Calculated properties

A F_O-C_O pair in bixbyite In2O3 (charge 0, spin 1/2, about C1 symmetry, nucleus: In with 1 C at 2.11 Å and 4 O at 2.14 to 2.28 Å, 2.11 Å from the atom with the most spin) was studied in hybrid DFT (HSE06) (remark: this charge is never the stable one; the isotropic part lacks core polarization), where its A_iso(¹¹⁵In) equals -250 MHz and its anisotropic ¹¹⁵In hyperfine interaction constant b (A∥ = a + 2b) equals 10.0 MHz.
an intermediate of the gas-phase ligand exchange Ru(dmpd)2 + AlCl3 → Ru(dmpd)Cl + Al(dmpd)Cl2 (singlet, with both the old and the new bonds; dmpd: 2,4-dimethylpentadienyl) was studied in ωB97X-D3(BJ), where its r_Al–C (bond formed during the reaction) equals 1.99 angstrom and its MBO(Al–C) for the bond formed during the reaction equals 0.93.
Within a mean-field microkinetic model on rev-vdW-DF2 (worse than guessing on published processes), thermal ALD of TiSi2 on Si/Ti-terminated C54-structured TiSi2(131) (a < b < c) with the dosing sequence Ti(CH3CH(CH3)O)4 → Si3H8 (doses: 10 Pa for 2 s then 100 Pa for 10 s, with 5 s purges) (remark: this model missed its lab check; growth from the precursor alone may be false; the model has no sink for the precursor's carbon, so any that stays limits growth; saturation is unsure, as dense layers rebuild the surface; no growth of TiSi2, with solid SiC favoured; that may be false, as this functional puts deposition too far uphill) is found to have a net Si deposition per ALD cycle at 400 °C of 0.00 atoms/nm² and a net Ti deposition per ALD cycle at 400 °C of 0.00 atoms/nm².
Within hybrid DFT (HSE06), a Na_i-Zr_Si pair in quartz (SiO2) in P3_221 (charge 0, spin 1/2, about C1 symmetry, nucleus: Si with 4 O at 1.58 to 1.63 Å, 3.32 Å from the atom with the most spin) (remark: this charge is never the stable one; the isotropic part lacks core polarization) is found to have an isotropic HFCC of ²⁹Si of -8.24 MHz and a ²⁹Si anisotropic hyperfine parameter b (with A∥ = a + 2b) of -0.71 MHz.
the reactant complex of the gas-phase abstraction Sc(acac)3 + CH3 → Sc(CH3C(O)CHC(CH2)O)(acac)2 + CH4 (doublet; acac: acetylacetonate) was studied in ωB97X-D3(BJ), where its r_C–H (bond cleaved in the reaction) equals 1.10 angstrom, its Mayer bond order (MBO) of the C–H bond cleaved during the reaction equals 0.95, its r_C–H (bond formed during the reaction) equals 3.03 angstrom and its MBO(C–H) for the bond formed during the reaction equals 0.00.
Within transition-state theory on HSE06-D3(BJ)//r2SCAN+rVV10, the reaction H2O(g) → OH* + H* (dissociative adsorption) at the two atoms of one dimer (bare As and bare As) on clean InAs(001) with the β2(2×4) reconstruction (for a top dimer in a 2.96 nm² periodic cell) (remark: r2SCAN+rVV10 missed its lab check on barriers; a higher saddle may lie on the way) is found to have a lg(r/s⁻¹) per free surface site, gas → TS, 1 Torr, 400 °C of -11.9, a lg(r/s⁻¹) per free surface site, gas → TS, 1 Torr, 550 °C of -9.1 and a lg(r/s⁻¹) per free surface site, gas → TS, 1 Torr, 700 °C of -7.1.
Within PBEsol on r2SCAN+rVV10 geometries, an unsupported 6-cation-layer (111) slab cleaved from ferroelectric o-HfO2 (Pca21) (polar axis c, 1 OH⁻ on the positive face and 1 H⁺ on the negative face, with 2 Gd for Hf and 1 O vacancy per 45 Å² cell, dopants in the outermost cation layer at the negative face) (remark: the same calculation in r2SCAN+rVV10 missed its lab check; includes a lasting rearrangement of the host; the doped film is only metastable with the dopants in the middle) is found to have an energy change on dopant segregation from the film center (negative if energetically preferred) of -0.735 eV per Gd.
A Zn atom (bonded to 4 O; 3.69 Å from the defect) at interstitial H (charge -1; as H on metal; nearest metals Zn at 1.8 Å, In at 1.9 Å, In at 2.3 Å, Zn at 2.8 Å and Zn at 3.2 Å) in amorphous In-Zn oxide (In:Zn = 1:2) was studied in DFT (r2SCAN) (remark: such values missed their lab check; a learned potential made the glass; usually not the lowest form at this charge; includes a lasting rearrangement of the glass), where its ⁶⁷Zn quadrupolar coupling constant C_Q equals 16.8 MHz and its electric-field-gradient (EFG) asymmetry η equals 0.87.
A H_i-V_O pair in zircon-type ZrSiO4 (net charge -1 e) was studied in DFT (r2SCAN) (remark: the vacancy's electrons may be shared out unevenly), where its Q_O (Bader, single atom at r = 2.7 Å from the defect centre) equals -1.49 e, its mean Bader charge per atom for 2 O atoms lying 2.8 Å from the defect center equals -1.48 e, its Q_O (Bader, single atom at r = 3.0 Å from the defect centre) equals -1.49 e, its Q_O (Bader, single atom at r = 3.1 Å from the defect centre) equals -1.50 e, its Q_Si (Bader, single atom at r = 3.2 Å from the defect centre) equals 3.18 e and its mean Bader charge per atom for 3 O atoms lying 3.3 Å from the defect center equals -1.48 e.
Re_Mg in MgO (q = -1, defect density 1×10²⁰ cm⁻³, without phonon-carrier scattering) was studied in r2SCAN + T-matrix and Boltzmann transport (remark: this method missed its lab check on dopants that give free carriers; the defect's scattering is probably a little low), where its mode-averaged phonon-defect scattering rate at ν = 2 THz equals 7.1 ns⁻¹, its mode-averaged phonon-defect scattering rate at ν = 3 THz equals 69 ns⁻¹, its mode-averaged phonon-defect scattering rate at ν = 4 THz equals 420 ns⁻¹, its mode-averaged phonon-defect scattering rate at ν = 6 THz equals 220 ns⁻¹, its mode-averaged phonon-defect scattering rate at ν = 8 THz equals 120 ns⁻¹ and its mode-averaged phonon-defect scattering rate at ν = 12 THz equals 140 ns⁻¹.
Within DD-RSH-CAM, Ta_i in rhombohedral AlLaO3 (remark: the guest may have taken a host atom's site; this charge state isn't settled) is found to have a dNN(Ta–O) at q = +5 of 1.87 angstrom and a dNN(Ta–O) at q = +4 of 1.89 angstrom.
gaseous Ga(allyl)3 (name: tris(allyl)gallium) was studied in G0W0@ωB97X-D3(BJ)//ωB97X-D3(BJ) (remark: not checked against measurements), where its vertical ionization energy from occupied level 2 (counted from the HOMO, degenerate levels as one) equals 9.4 eV, its vertical ionization energy from occupied level 3 (counted from the HOMO, degenerate levels as one) equals 11.0 eV, its vertical ionization energy from occupied level 4 (counted from the HOMO, degenerate levels as one) equals 11.3 eV, its vertical ionization energy from occupied level 5 (counted from the HOMO, degenerate levels as one) equals 12.5 eV, its vertical ionization energy from occupied level 6 (counted from the HOMO, degenerate levels as one) equals 12.7 eV and its vertical ionization energy from occupied level 7 (counted from the HOMO, degenerate levels as one) equals 13.2 eV.
Ta(CH3)2(NH)Cl2* → Ta(CH3)(NH)Cl2* + CH3* on the N-terminated ε-TaN(10-11) surface was studied in RPBE//rev-vdW-DF2, where its energy barrier for the surface reaction from the adsorbed initial state equals 0.78 eV.
One N atom captured by the Hf monovacancy in HfB2 in P6/mmm was studied in PBEsol on rescaled r2SCAN geometries (remark: not checked against measurements), where its base-10 logarithm of the number of vacancies per host atom needed to bind half of the nitrogen atoms at 100 °C equals -17.0, its base-10 logarithm of the number of vacancies per host atom needed to bind half of the nitrogen atoms at 400 °C equals -9.8 and its base-10 logarithm of the number of vacancies per host atom needed to bind half of the nitrogen atoms at 800 °C equals -6.5.
the splitting of Al(C2H5)3* into Al(C2H5)2* and C2H5* on the aluminum-terminated (100) face of RuAl already carrying 11.2 adsorbed fluorine atoms per square nanometer (surface cell area 1.07 nm²) was studied in rev-vdW-DF2 (remark: this method missed its lab check on clean surfaces' barriers; the layer rearranges into a higher form than its reference, and a lower one may exist; any barrier to entering the layer is left out), where its transition-state energy referenced to the vapor-phase reactant equals -1.40 eV.
Within hybrid DFT (HSE06), a C3≡Si• dangling bond near the Al2O3/4H-SiC(0001) interface (0.9 Å into the 4H-SiC from interface 1, the Si face, (0001), of 4H-SiC against Al2O3, total charge +1, reaction: Si-H → bare Si + H in a nearby bond) (remark: one path at one site in one model; the end is hardly a minimum; this method missed its lab check) is found to have an energy of the final state relative to the neutral passivated site alone and a hole at the valence edge of 4H-SiC of 2.11 eV.
Within DFT (r2SCAN), an O atom (bonded to 2 In and 1 Ga; 2.75 Å from the defect) at an O vacancy with one H 3.5 Å away (charge -1; as H on metal; the missing O was bonded to 2 In and 1 Zn; the metals nearest to the vacant site are In at 1.6 Å, Zn at 1.7 Å, Zn at 1.8 Å, In at 3.6 Å and Zn at 4.0 Å) in amorphous In-Ga-Zn-O (In:Ga:Zn = 2:1:2) (remark: such values missed their lab check; a learned potential made the glass; metals trap two of the electrons, and in HSE06 such forms are almost never as stable as charge +1) is found to have a ¹⁷O QCC (C_Q) of 5.88 MHz and an electric-field-gradient (EFG) asymmetry η of 0.36.
Mn in solid solution in NiSi2 in Fm-3m (chemical potentials bounded by the elemental phases or spontaneous vacancy formation, competing compounds not considered) was studied in PBEsol on r2SCAN geometries (remark: not checked against measurements), where its equilibrium Ea for interstitial diffusion from the ground-state site, Ni-rich equals 4.35 eV and its equilibrium Ea for interstitial diffusion from the ground-state site, Si-rich equals 5.67 eV.
Within RPBE//rev-vdW-DF2, HCOOH* → HCOO* + H* on Ru(0001) with 1.3 chd per nm² (1.59 nm² cell, chd: 1,3-cyclohexadiene) (remark: the search may have missed a lower arrangement of the layer; any barrier to entering the layer is left out) is found to have a transition-state energy referenced to the vapor-phase reactant of 0.23 eV.
A N_O-N_O pair in monoclinic ZrO2 in P2_1/c (charge +2, spin 1, on the O site with 3 Zr at a mean 2.09 Å and the O site with 3 Zr at a mean 2.09 Å, about C1 symmetry, nucleus: N with 1 N at 1.26 Å and 3 Zr at 2.29 to 2.38 Å, part of the defect, 1.26 Å from the atom with the most spin) was studied in DD-PBE0 on HSE06 geometries (remark: the ground state is unsure), where its a_iso(¹⁴N) equals 8.21 MHz, its nitrogen-14 anisotropic hyperfine parameter (A∥ − a)/2 equals -9.46 MHz, its quadrupolar coupling constant CQ for nitrogen-14 equals -1.46 MHz and its ∫(ρ↑ − ρ↓) dV over the atom's Voronoi cell equals 0.729 electrons.
Within HSE06 on r2SCAN+rVV10 geometries, zinc blende AlN with Mg on 25% of the cation sites and Zr on 25% of the cation sites (stress-free, one quasi-random Al24Mg12Zr12N48 cell) (remark: not checked against measurements) is found to have a total energy relative to the wurtzite structure of -26.1 meV per formula unit.
hydroxylated α-Al2O3(1-102), with 4.1 terminal OH and 4.1 bridging OH per nm², after adsorbing 6.6 HF per nm² (1.22 nm² surface cell) was studied in r2SCAN+rVV10 (remark: a rebuilt layer, which a real surface needn't reach; from a provisional projection; the starting surface has a lower form), where its mean ICOHP for H-O pairs where the added H binds to 1 O equals -9.26 eV and its ICOBI-derived mean bond order of H–O bonds formed by added H having 1 O in the first coordination shell equals 0.76.
The removal of one surface atom as SiBr4(g) on Br adsorbed on clean Si(111)-2×2 (adatom and rest-atom structure), 7.8 atoms/nm² (1.53 nm² surface cell) was studied in HSE06//r2SCAN+rVV10 (remark: not checked against measurements; a rebuilt layer, which a real surface needn't reach; an upper bound), where its removal energy at the easiest site found, with any ligands taken from the surface equals 3.73 eV.
a polar Pca2_1 Hf0.5Zr0.5O2(001) slab between the (110) faces of two tungsten electrodes shorted together (8 cation planes thick, ordered alloy, bcc W strained to fit the film, abrupt single-domain model, polarization counted from cubic fluorite, with 1/2 O removed and 1/2 N added for each outermost cation at its top interface, polarized away from the top interface) was studied in PBEsol on r2SCAN+rVV10 geometries (remark: not checked against measurements), where its E⊥ in the film (normal to the film plane, negative if opposing P) equals 2.3 MV/cm.
Ru_C in C in Fd-3m (charge +1, spin 1/2, about D2d symmetry, nucleus: C with 4 C at 1.54 to 1.56 Å, 2.96 Å from the atom with the most spin, mean of 8 alike) was studied in hybrid DFT (HSE06), where its A_iso(¹³C) equals -1.25 MHz, its axial component b of the carbon-13 hyperfine tensor (A∥ = a + 2b) equals 0.66 MHz, its ∫(ρ↑ − ρ↓) dV over the atom's Voronoi cell equals -0.001 electrons and its atomic p spin population ρp (PAW sphere) equals -0.001 electrons.
The etch step (*Ge)GeH3 + HF(g) + H2O(g) → *GeH + GeH3F(g) + H2O(g) (HF breaking the last Ge-Ge back bond, with H2O as the proton's relay) on slab of Ge(111) whose top-layer atoms are each capped with one H (1.25 nm² surface cell) was studied in r2SCAN+rVV10, where its zero-point contribution to the activation barrier measured from the adsorbed reactant equals 0.00 eV, its zero-point correction to the barrier measured from the separated reactants equals 0.15 eV, its vibrational zero-point term in the energy of co-adsorption of both unreacted molecules equals 0.15 eV and its ZPE correction to the reaction energy (separated reactants → separated products) equals 0.01 eV.
Cleavage on the (100) plane of VAl3 in I4/mmm (D022 structure, cut between atomic planes 1.87 Å apart, with V and Al outermost on both sides) was studied in r2SCAN+rVV10 on r2SCAN geometries (remark: not checked against measurements; r2SCAN probably overstates the clean faces' magnetism), where its Griffith work of fracture after relaxation in a 1×1 in-plane cell (both fracture surfaces together) equals 4.41 J m⁻², its sum of the unrelaxed surface energies of the two cleavage faces (γ1 + γ2) equals 4.48 J m⁻² and its maximum traction under rigid separation (estimated at the r2SCAN peak-traction opening) equals 29.6 GPa.
a shorted capacitor of wurtzite Ga0.67Sc0.33N (0001) between C-ended TiC(111) electrodes (8 cation planes thick, ordered alloy with zigzag chains of the rarer cation, rock-salt TiC strained to fit the film, single domain, at the interface that the polarization points toward) was studied in r2SCAN+rVV10 (remark: not checked against measurements; the electrode is strained by up to 6.3%; an electrode reconstructed; an interface reacted), where its interplanar distance from the film's interfacial cation layer to the nearest electrode plane equals 2.04 angstrom, its electrode rumpling (first atomic layer) equals 0.09 angstrom, its σ_Bader (electrode half next to the interface) equals -3.78 e/nm², its average Bader charge of the film's outermost N atoms equals -1.67 e and its signed distance from the film's outermost cation plane to its outermost nitrogen atom (outward positive) equals -0.57 angstrom.
CoCp(CO)2 adsorbed on Si-terminated CoSi2(111) precovered with 3.4 (Cp) per nm² (1.49 nm² cell) was studied in RPBE//rev-vdW-DF2 (remark: the same calculation in rev-vdW-DF2 missed its lab check on clean surfaces; the search may have missed a lower arrangement of the layer), where its adsorption energy (negative values indicate binding) equals 0.43 eV.
the gas-phase proton-transfer reaction WO(OH)3Cl + H2O → WO(OH)4 + HCl was studied in ωB97X-D3(BJ), where its d(W–O) of the new bond in the first product equals 1.90 angstrom, its MBO of the newly formed W–O bond in product 1 equals 1.10, its Hirshfeld stockholder charge on the first product's tungsten atom equals 0.90 e, its r_H–Cl (new bond in product 2) equals 1.28 angstrom and its Mayer bond order of the new H-Cl bond in the second product equals 0.99.
Within optB88-vdW on rev-vdW-DF2 geometries, an ordered monolayer of the amine C4H11N (R-NH2 → RNH2*, R = butyl) on adsorbate-free rutile-type GeO2(110) (2-molecule cell, 3.74 molecules/nm²) (remark: this kind of calculation missed its lab check; sensitive to the slab's thickness; such changes were mostly too negative) is found to have a vacuum level shift ΔE_vac on coating, excluding band bending of -3.25 eV.
The reaction O-H* + O-Zr(C5H5)(NMe2)2* → (O)2Zr(C5H5)(NMe2)* + HNMe2 (later ligand exchange; following O-H* + ZrCp(NMe2)3 → O-Zr(C5H5)(NMe2)2* + HNMe2; the grafted Zr is bonded to one O of the surface; one surface proton has also moved) on amorphous Ta2O5 with 4.7 OH groups per square nanometer (1.27 nm² surface cell) was studied in r2SCAN+rVV10 (remark: this method missed its lab check on barriers; a higher saddle may lie on the way; one patch of a glass that a learned potential made; the forward barrier counts from a state in which a bond has already changed; the saddle covers only a later part of the step; the saddle may be that of another motion; the starting surface has a lower form), where its ΔE‡ (from the start of the path) equals 0.15 eV and its energetic span of the reaction path, desorption included (largest rise from any state to a later one) equals 0.93 eV.